Within DFT (r2SCAN), HfRuNiSi2 (I-4m2) (remark: doubtful: it includes the strain energy of another functional's geometry) is found to have a formation enthalpy of -0.7 eV per atom.
Within DFT-LDA, In₂NP (P3m1) is found to have a formation enthalpy of 0.0 eV per atom.
Within DFT (PBEsol), WVN (R3m) is found to have a formation enthalpy of -0.6 eV per atom.
Within DFT (PBE), Y3CuAu2 (P-3m1) is found to have a formation enthalpy of -0.7 eV per atom.
Within PET-OMAD-S (machine-learned potential), CdHgTe2 (P3m1) is found to have a formation enthalpy of -0.3 eV per atom.
Within optB88-vdW, TaTiMo (P3m1) is found to have a formation enthalpy of -0.1 eV per atom.
PdPtSn2 (P-3m1) was studied in DFT (r2SCAN), where its formation enthalpy equals -0.6 eV per atom.
ordered Sn₀.₅Si₀.₅O₂ (I4₁md) was studied in DFT-LDA, where its formation enthalpy equals -2.4 eV per atom.
Within DFT-LDA, RuCoSi2 (P4/mmm) is found to have a formation enthalpy of -0.6 eV per atom.
Within DFT (r2SCAN), TiNbC2 (P4/mmm) is found to have a formation enthalpy of -0.9 eV per atom.
RhNiAl₂ (P4/mmm) was studied in DFT (PBEsol), where its formation enthalpy equals -0.9 eV per atom.
Within AM05, Rb₂PtSi₂ (P-3m1) is found to have a formation enthalpy of 0.0 eV per atom.